compound  space group  theory  E_f [eV per atom]
Ca2PdSi2  P4/mbm  r²SCAN  -0.65
W5RuIr4  P4/mmm  r²SCAN  -0.22
C12H11N3O5  P21  r2SCAN+rVV10  -0.28
Nd2(C2O4)(HPO3)2·4H2O  P-1  r²SCAN  -1.78